At the r2SCAN level, Pr21Fe8C12Bi7 (No. 225) shows a number of electrons in occupied 5d states per Pr atom of 2.1, a praseodymium 5d band centre (filled states only, Fermi level at zero) of -2.17 eV, a number of electrons in occupied 3d states per Fe atom of 6.6, an iron 3d band centre (filled states only, Fermi level at zero) of -2.74 eV, a number of electrons in occupied 2p states per C atom of 3.2 and a carbon 2p band centre (filled states only, Fermi level at zero) of -3.10 eV. According to r2SCAN, MgIn2Sn3 (Cmmm) has a N(E_F) of 0.44 per eV per atom. At the r2SCAN+rVV10 level, C12H14Cl2N2OS (P-1) shows a number of electrons in occupied 2p states per C atom of 2.7, a C 2p-band center vs. VBM (occupied states) of -5.13 eV, a number of electrons in occupied 1s states per H atom of 0.6, a H 1s-band center vs. VBM (occupied states) of -5.35 eV, a number of electrons in occupied 2p states per O atom of 4.6 and an O 2p-band center vs. VBM (occupied states) of -3.96 eV. At the r2SCAN level, MgRuF6 (No. 163) shows a minimum Ru–F interatomic distance of 1.93 angstrom and a minimum Mg–F interatomic distance of 1.99 angstrom. At the r2SCAN+rVV10 level, CaLa4S5 (No. 87) shows an Im ε_inter at ħω = 3 eV of 1.8 and an Im ε_inter at ħω = 5 eV of 3.5. According to r2SCAN, Ba2CuAu4Ge3 (No. 115) has an elastic constant C11 of 125 GPa, an elastic constant C12 of 37.1 GPa, an elastic constant C13 of 62.1 GPa, an elastic constant C33 of 105 GPa, an elastic constant C44 of 33.7 GPa and an elastic constant C66 of 16.1 GPa. According to HSE06, CaScSi3O8(OH) (P-1) has a computed band gap E_g of 7.19 eV. According to r2SCAN, TiCuGa (No. 187) has a partial DOS of Ti 3d states at E_F per eV and Ti atom of 1.36, a partial DOS of Cu 3d states at E_F per eV and Cu atom of 0.15, a partial DOS of Ga 4s states at E_F per eV and Ga atom of 0.011 and a partial DOS of Ga 4p states at E_F per eV and Ga atom of 0.17. At the r2SCAN level, Si(SeO3)2 (No. 14) shows a hole effective mass along [010] of 3.1 m₀, a hole effective mass at 9 degrees from the direction perpendicular to the ab plane of 7.6 m₀ and a hole mass 9° off the a-axis of 9.2 m₀. According to r2SCAN, Ta4NiP (No. 97) has an elastic constant C11 of 423 GPa, an elastic constant C12 of 160 GPa, an elastic constant C13 of 149 GPa, an elastic constant C33 of 416 GPa, an elastic constant C44 of 156 GPa and an elastic constant C66 of 147 GPa. At the r2SCAN level, RbCmW2O8 (No. 15) shows a formation energy from the elements of -2.71 eV per atom. At the r2SCAN+rVV10 level, Cs3Pb2I2Br5 (No. 139) shows an electron effective mass of 0.33 m₀. According to r2SCAN, TiTa2C2 (No. 15) has a rigidity modulus of 105 GPa, a modulus of elasticity of 275 GPa, a Poisson's ratio (μ) of 0.30, a density of 11.4 g cm⁻³, a bulk modulus B of 232 GPa and a universal elastic anisotropy index of 0.98. According to r2SCAN, Ta14NbSn (Cmmm) has a CIELAB lightness L* of 76, a CIE 1976 a* coordinate of 4, a b* of 5 and a CIELAB chroma C* of 7. According to r2SCAN shifted to the HSE06 gap, BaGa2O4 (No. 173) has a direct absorption edge (α = 1 μm⁻¹) of 4.93 eV, a computed absorption threshold measured from the band-gap energy of 0.09 eV, a direct absorption edge (α = 10 μm⁻¹) of 5.65 eV, an α_direct at λ = 589 nm of 0.00 per μm and a theoretical maximum power conversion efficiency of a 0.5 μm thick solar cell from direct absorption of 0.0 %. At the r2SCAN+rVV10 level, K2TlBiI6 (No. 146) shows a mean atoms-in-molecules (AIM) charge on K of 0.84 e, a mean atoms-in-molecules (AIM) charge on Tl of 0.60 e, a mean atoms-in-molecules (AIM) charge on Bi of 1.21 e and a mean atoms-in-molecules (AIM) charge on I of -0.58 e. At the r2SCAN level, Ca2RuZn3 (No. 166) shows a N(E_F) of 0.46 per eV per atom. According to r2SCAN, NbRhAs2 (No. 62) has a volume-specific absorption cross-section σ_abs/V of a small sphere in H₂O (400–700 nm) of 10 μm²/μm³ and a volume-specific absorption cross-section σ_abs/V of a small sphere in H₂O (700–1350 nm) of 5.6 μm²/μm³. At the r2SCAN+rVV10 level, Rb2SiSe2S (No. 12) shows an energy above the hull (EAH) of 0.0 meV atom⁻¹, an atomization energy per atom of 3.70 eV per atom and a density of 3.40 g cm⁻³. At the r2SCAN+rVV10 level, La3NSe3 (No. 62) shows a volume per atom of 26.3 Å³ per atom. According to r2SCAN, Y6Ru5Zn (Cmmm) has a mean atoms-in-molecules (AIM) charge on Y of 1.50 e, a mean atoms-in-molecules (AIM) charge on Ru of -1.63 e and a mean atoms-in-molecules (AIM) charge on Zn of -0.88 e. At the HSE06 level, Na2NiO2 (Cmc21) shows a computed minimum direct band gap of 4.02 eV and a computed band-gap energy (incl. SOC) of 3.84 eV. At the r2SCAN level, Ti5Re4Ga (P4/mmm) shows a formation energy from the elements of -0.50 eV per atom. At the r2SCAN+rVV10 level, Y8GeTe4S3 (R-3m) shows an average interband ε₂ between 800 and 2500 nm of 16.